| compound | system | theory | remark | result |
|---|---|---|---|---|
| Si(100)-(2×1):Cl with one Cl per dimer atom | reaction SnCl4 → SnCl3* + Cl* (opening one of the surface's Si-Si bonds), slab cell with a surface area of 1.18 nm² | r2SCAN+rVV10 | this method missed its lab check on barriers; an approximate top, which may be no true saddle; its electronic state is in doubt | activation barrier (from the adsorbed state) 2.04 eV; transition-state energy (relative to the separated reactants) 1.71 eV |
| clean (0001) surface of cobalt | reaction [C4H9S]* + MoCl5 → Cl* + [C4H9S]MoCl4 at a full inhibitor layer of butanethiol (bound by BuSH → C4H9S* + ½ H2; 6.1 per nm²), slab cell with a surface area of 1.47 nm² | r2SCAN+rVV10 | not checked against measurements; a higher saddle may lie on the way; an inhibitor lifts off the surface, over an unknown barrier; from a constrained structure, not a true saddle; includes a rearrangement of the surface; the top may be a constrained point on the way into the layer | transition-state energy (relative to the separated reactants) 0.87 eV |
| clean (110) surface of molybdenum | reaction Ru(tmm)(CO)3 → Ru(tmm)(CO)3* (between the inhibitors; Ru(tmm)(CO)3 = tricarbonyl(trimethylenemethane)ruthenium) at a full inhibitor layer of bis(dimethylamino)dimethylsilane (bound by SiMe2(NMe2)2 → SiC6H17N2* + ½ H2; 2.0 per nm²), A = 1.54 nm², P = 10 Pa | transition-state theory on r2SCAN+rVV10 | not checked against measurements; from a constrained structure, not a true saddle; the inhibitors move aside, over an unknown barrier; the top may be a constrained point on the way into the layer; with estimated vibrations | log10 of the rate constant of the reaction from the adsorbed state in s⁻¹ (250 °C) 10.2 |
| clean (111) surface of copper | reaction [C4H9O3P]H* + HfI4 → [C4H9O3P]HfI3* + HI at a full inhibitor layer of butylphosphonic acid (bound by BuPO3H2 → PC4H10O3* + ½ H2; 5.4 per nm²), slab cell with a surface area of 1.48 nm² | rev-vdW-DF2//r2SCAN+rVV10 | not checked against measurements; from a constrained structure, not a true saddle | transition-state energy (relative to the separated reactants) 3.57 eV; activation barrier (from the adsorbed state) 3.91 eV |
| bare cubic TaN(100), distorted | reaction EtOH → OEt* + H* (by O-H scission, on the surface's metal atoms; EtOH = ethanol), slab cell with a surface area of 1.54 nm² | r2SCAN+rVV10 | a structure isn't fully relaxed; the ideal slab's distortion is peculiar to this cell | O-H distance at the transition state (a bond that the reaction breaks) 1.33 Å; lower bound on the transition state's imaginary frequency 1585 cm-1; zero-point correction to the transition-state energy (relative to the separated reactants) -0.16 eV |
| clean TiN(100) | reaction Si2Cl6 → Si(SiCl3)Cl2* + Cl* at a full inhibitor layer of butanethiol (bound by BuSH → C4H9S* + ½ H2; 5.6 per nm²), less one molecule per cell,, A = 1.78 nm², P = 10 Pa | transition-state theory on rev-vdW-DF2//r2SCAN+rVV10 | not checked against measurements; from a constrained structure, not a true saddle; the inhibitors move aside, over an unknown barrier; the reference layer relaxed to a lower form; the top may be a constrained point on the way into the layer; with estimated vibrations | Arrhenius activation energy of the reaction from the adsorbed state (400 °C) 1.41 eV; log10 of the rate constant of the reaction from the adsorbed state in s⁻¹ (400 °C) 1.2; log10 of the forward rate per site in s⁻¹, ignoring the reverse reaction (400 °C) -9.6 |
| a-SiO2 with a surface OH coverage of 4.1 per nm² | reaction O-H* + MoCl5 → O-MoCl4* + HCl at a full inhibitor layer of benzoic acid (bound by PhCOOH + OH* → C7H5O2* + H2O; 3.4 per nm²), slab cell with a surface area of 1.45 nm² | r2SCAN+rVV10 | not checked against measurements; a higher saddle may lie on the way; one patch of a glass that a learned potential made; the slab has a lower form | transition-state energy (relative to the separated reactants) 2.33 eV; activation barrier (from the adsorbed state) 3.05 eV; shift of the transition-state energy by the inhibitor (inhibited less uninhibited surface, each at its best site) 2.75 eV |
| amorphous Si2N2O functionalized with NH2 at 1.7/nm², OH at 3.4/nm² and NH at 3.4/nm² | reaction N-H* + RuCp2 → N-Ru(C5H5)* + CpH (RuCp2 = bis(cyclopentadienyl)ruthenium), slab cell with a surface area of 1.18 nm² | ωB97M-V//r2SCAN+rVV10 | not checked against measurements; its edge-sharing tetrahedra may be unusually reactive; one patch of a glass that a learned potential made; the slab has a lower form | reaction energy (from the separated reactants to the adsorbed products) 1.14 eV; reaction energy (from the separated reactants to the separated products) 2.68 eV; desorption energy of the gaseous product 1.54 eV |
| native oxide of Co metal (wurtzite CoO(0001) model, 5.7 bridging OH groups per nm²) | bis(ethylbenzene)molybdenum adsorbed, A = 1.40 nm², P = 10 Pa | transition-state theory on optB88-vdW//r2SCAN+rVV10 | not checked against measurements; this method nearly closes the oxide's gap | log10 of the equilibrium fractional coverage by the intact molecule, ignoring reactions (250 °C) -3.4 |
| NH2/NH-terminated amorphous Si3N4 (4.3 NH2/nm², 4.3 NH/nm²) | reaction N-H* + Ru(dmpd)2 → N-Ru(dmpd)* + Hdmpd (Ru(dmpd)2 = bis(2,4-dimethylpentadienyl)ruthenium), A = 1.16 nm², P = 10 Pa | transition-state theory on r2SCAN+rVV10 | this method missed its lab check on sticking probabilities; its edge-sharing tetrahedra may be unusually reactive; one patch of a glass that a learned potential made; the slab has a lower form | log10 of the reaction probability per collision (250 °C) -8.9 |
| amorphous Ta2O5 with 4.7 OH per nm², carrying the product of O-H* + Ru(acac)3 → O-Ru(acac)2* + Hacac | reaction Ru(acac)2* + H2 → RuH(acac)* + Hacac, slab cell with a surface area of 1.27 nm² | optB88-vdW//r2SCAN+rVV10 | not checked against measurements; a higher saddle may lie on the way; a structure isn't fully relaxed; an unconfirmed saddle; one patch of a glass that a learned potential made; the slab has a lower form | transition-state energy (relative to the separated reactants) 0.84 eV |
| a-Al2O3 with a surface OH coverage of 7.2 per nm² | reaction [C6H6N]* + GaCl3 → Cl* + [C6H6N]GaCl2 at a full inhibitor layer of aniline (bound by aniline + OH* → C6H6N* + H2O; 4.5 per nm²), less one molecule per cell,, slab cell with a surface area of 1.11 nm² | optB88-vdW//r2SCAN+rVV10 | not checked against measurements; one patch of a glass that a learned potential made; the slab has a lower form | reaction energy (from the separated reactants to the separated products) 0.44 eV |
| bare W(110) | W(CO)6 adsorbed on a full inhibitor layer of butanethiol (bound by BuSH → C4H9S* + ½ H2; 6.1 per nm²), less one molecule per cell,, 1.48 nm² cell | transition-state theory on rev-vdW-DF2//r2SCAN+rVV10 | not checked against measurements; the reference layer relaxed to a lower form; with estimated vibrations | log10 of the rate constant of molecular desorption in s⁻¹ (150 °C) 12.4 |
| hydroxylated rutile SnO2(110), with 4.7 terminal OH and 4.7 bridging OH per nm² | reaction O-H* + Hf(NMe2)4 → O-Hf(NMe2)3* + HNMe2 (Hf(NMe2)4 = tetrakis(dimethylamido)hafnium), 1.29 nm² cell, gas at 10 Pa | transition-state theory on r2SCAN+rVV10 | this method missed its lab check on sticking probabilities; a lower, reacted state exists; an electron probably moves on adsorption; an upper limit; includes a surface proton's move; no saddle was found; sensitive to the slab's thickness | log10 of the net rate per site in s⁻¹, ignoring competing reactions (150 °C) 4.1; log10 of the net rate per site in s⁻¹, ignoring competing reactions (250 °C) 4.1; log10 of the net rate per site in s⁻¹, ignoring competing reactions (350 °C) 4.0; log10 of the net rate per site in s⁻¹, ignoring competing reactions (450 °C) 4.0 |
| OH-covered m-HfO2(-111) (terminal hydroxyls: 2.3 nm⁻², bridging hydroxyls: 2.3 nm⁻²) | Mo(CO)6 adsorbed, slab cell with a surface area of 1.31 nm² | r2SCAN+rVV10 | - | change in the cell's dipole moment on adsorption (positive if its positive end points outward) 0.26 e Å; zero-point correction to the adsorption energy 0.03 eV; harmonic entropy of adsorption (250 °C, 1 bar) -185 J/(mol K) |
| disordered RuO2 layer on Ru(0001), with 3.8 OH per nm² (a model of ruthenium's native oxide), carrying the product of O-H* + Ru(tmm)(CO)3 → O-Ru(CO)3(tmm·H)* | reaction Ru(CO)3(tmm·H)* + H2 → RuH(CO)3* + tmm·H2, slab cell with a surface area of 1.57 nm² | r2SCAN+rVV10 | not checked against measurements; one patch of a glass that a learned potential made | reaction energy (from the separated reactants to the adsorbed products) -0.72 eV; reaction energy (from the separated reactants to the separated products) 0.81 eV; reaction energy (from the separated reactants to the separated products, with the surface annealed) 0.27 eV; desorption energy of the gaseous product 1.54 eV |
| clean (0001) surface of ruthenium | tris(acetylacetonato)ruthenium adsorbed on a full inhibitor layer of aniline (bound by aniline → C6H6N* + ½ H2; 1.9 per nm²), less one molecule per cell,, A = 1.57 nm², P = 10 Pa | transition-state theory on r2SCAN+rVV10 | not checked against measurements; with estimated vibrations | log10 of the equilibrium fractional coverage by the intact molecule, ignoring reactions (250 °C) 0.0 |
| Si0.5Ge0.5(100) surface with each dimer's Si bearing OH and its Ge bearing H, on alternate sides of the dimer row | reaction O-H* + Ru(tmm)(CO)3 → O-Ru(CO)3(tmm·H)* (Ru(tmm)(CO)3 = tricarbonyl(trimethylenemethane)ruthenium), A = 1.22 nm², P = 10 Pa | transition-state theory on rev-vdW-DF2//r2SCAN+rVV10 | this method missed its lab check on sticking probabilities; a lower path may exist; one random arrangement of the alloy; the saddle covers only part of the step; the saddle may be that of another motion | Arrhenius activation energy of the reaction from the adsorbed state (250 °C) 0.95 eV; log10 of the rate constant of the reaction from the adsorbed state in s⁻¹ (250 °C) 2.9; log10 of the reverse rate constant in s⁻¹ (250 °C) 3.8; log10 of the forward rate per site in s⁻¹, ignoring the reverse reaction (250 °C) -6.2 |
| bare NiAl(110) | reaction Hf(NEtMe)4 → C12H31HfN4* + H* (by C-H scission; Hf(NEtMe)4 = tetrakis(ethylmethylamido)hafnium), 0.92 nm² cell | r2SCAN+rVV10 | this method missed its lab check on barriers; crowded by its periodic images | activation barrier (from the adsorbed state) 0.82 eV; transition-state energy (relative to the separated reactants) -1.37 eV |